Simulation summary

Compound; Space group; System; Method; Remark; Result; experiment
Sc₂NiGaO₆; R3, rhombohedral; -; CHGNet 0.3.0 (machine-learned potential); -; "G_VRH 46.38 GPa; isotropic Young's modulus in the Voigt–Reuss–Hill (VRH) scheme 119.9 GPa; stiffness matrix element C11 199.4 GPa; stiffness matrix element C12 95.51 GPa; stiffness matrix element C13 54.81 GPa; stiffness matrix element C33 112.0 GPa"; -
GeMg4O5; I4/mmm; at 10 GPa; r²SCAN; -; "refractive index at a wavelength of 589 nm 2.078; refractive index at a wavelength of 193 nm 2.064; extinction coefficient κ (λ = 193 nm) 0.351"; -
InAl₄P₄As; R3m, rhombohedral; -; HSE12; -; calculated smallest valence-to-conduction band gap at the same k-point 3.127 eV; -
CdAl₂Se₄; I-4, tetragonal; cell parameters taken from CdAl₂S₄; GLLB-SC; -; harmonic mean of the directional hole effective masses 0.406 mₑ; -
VCoSi; R-3m, rhombohedral; -; SevenNet-l3i5 (machine-learned potential); -; bulk elastic modulus 189 GPa; -
TiRuPd2Si5; P3m1; -; WC; -; calculated band-gap energy 0.00 eV; -
C₄H₉N; P2₁/c, monoclinic; -; r²SCAN+rVV10; -; harmonic mean of the directional hole effective masses 2.970 mₑ; -
Hf₄TiN₄; I4/m, tetragonal; -; r²SCAN; -; atomic volume 12.4 Å³/atom; -
Hf₂InTe₄; P2/m, monoclinic; -; r²SCAN+SOC; doubtful: it includes the strain energy of another functional's geometry; ΔEf -0.78 eV/atom; -
HfZrI₄Cl₂; C2, monoclinic; (001) plane strained biaxially by +2%; optB88-vdW; doubtful; density of states within about 0.2 eV of the Fermi energy 0.499 states/eV per atom; -
BaBiAlS₄; C2/m, monoclinic; -; GGA-PBEsol; doubtful; harmonic mean of the directional hole effective masses 1.449 mₑ; -
FrAgCu₂S₂; C2/m, monoclinic; ordering with C2/m symmetry, 33% of pairs unlike; r²SCAN; -; ΔEf -0.58 eV/atom; -
PbMoO4; I41/amd; -; GGA-PBEsol; -; ΔEf -1.85 eV/atom; PbMoO4 (wulfenite, I41/a): formation enthalpy = -1051.9 kJ/mol, or -1.817 eV/atom (298.15 K)
SrPbGe₂O₆; Fm-3m, cubic; -; rSCAN; doubtful: it includes the strain energy of another functional's geometry; ΔEf -2.01 eV/atom; -
Y₃Rh₂ZnAu₂; Ama2, orthorhombic; -; r²SCAN; -; longest Au bond length in the first coordination shell 3.193 Å; -
SrZnSi; P-6m2; -; MACE-MPA-0 (machine-learned potential); -; "stiffness matrix element C44 26.03 GPa; ν_VRH 0.204; isotropic aggregate VP 4.648 km s⁻¹; polycrystalline transverse sound velocity 2.836 km s⁻¹; Debye temperature ΘD from the average sound velocity 321.7 K"; -
FePdNi; Ama2, orthorhombic; -; GGA-PBEsol; -; "ρ 9.960 g cm⁻³; average nearest-neighbour interatomic distance 2.471 Å; a-axis lattice constant 4.220 Å; b-axis lattice constant 4.344 Å; length of lattice vector c 8.038 Å; shortest distance between palladium and a neighbouring atom 2.555 Å"; -
PdAg₃Au₃In₅; P3m1, trigonal; -; vdW-DF2; -; density of states within about 0.4 eV of the Fermi energy 0.396 states/eV per atom; -
SrOsF₆; R-3, rhombohedral; -; r²SCAN-L; doubtful: it includes the strain energy of another functional's geometry; ΔEf -2.63 eV/atom; -
Ga₆PAs₅; R3, rhombohedral; -; WC; -; harmonic mean of the directional hole effective masses 0.113 mₑ; -
beta1-Ni₃Si; -; -; HSE; -; "density of states within about 0.2 eV of the Fermi energy 0.329 states/eV per atom; average Fermi velocity 1.933 10⁵ m/s; G_VRH 110.8 GPa; isotropic Young's modulus in the Voigt–Reuss–Hill (VRH) scheme 287.1 GPa; stiffness matrix element C11 338.1 GPa; stiffness matrix element C12 183.4 GPa"; Young's modulus = 139.3 GPa
Nb₂MoReSe₈; P3m1, trigonal; cell parameters taken from Nb₂MoReS₈; r²SCAN; -; "density of states within about 0.4 eV of the Fermi energy 0.403 states/eV per atom; spin polarization P close to the Fermi level 2.06 %; largest local spin magnetic moment μ_spin 0.523 μ_B"; -
CrCo; Pnma, orthorhombic; -; GGA-PBEsol; -; density of states within about 0.2 eV of the Fermi energy 1.167 states/eV per atom; -
Cr₃Mo₃Si₂; R-3, rhombohedral; at a pressure of 2.5 GPa; r²SCAN; -; calculated band-gap energy 0.00 eV; -
Ti₃TaMn₄; Pmmm, orthorhombic; -; HISS; -; density of states within about 0.4 eV of the Fermi energy 0.873 states/eV per atom; -
Ag₂ZrCl₆; R-3, rhombohedral; -; HSE06+D3(BJ); -; calculated smallest valence-to-conduction band gap at the same k-point 4.261 eV; -
V₂NiRu₇Si₆; Fmm2, orthorhombic; (001) plane strained biaxially by -1.5%; r²SCAN; -; atomic volume 12.3 Å³/atom; -
Ti₂TaAlIr₄Ru₈; Fmm2, orthorhombic; -; MACE-MPA-0 (machine-learned potential); without LO-TO splitting; highest optical phonon frequency at Γ 262 cm^-1; -
Ca₂PdH₄; I4/mmm, tetragonal; -; r²SCAN; -; ΔEf -0.63 eV/atom; -
Rh4Co4Hg4Al3Ga; P-43m; at 1.5 GPa; r²SCAN; -; magnetization M 0.34 Bohr magnetons per atom; -
Y₃Ni₄Ge₄; Immm, orthorhombic; -; MACE-MPA-0 (machine-learned potential); -; bulk elastic modulus 112 GPa; -
AlGa₄NSb₄; R3m, rhombohedral; -; GGA-PBEsol; -; density of states within about 0.2 eV of the Fermi energy 0.140 states/eV per atom; -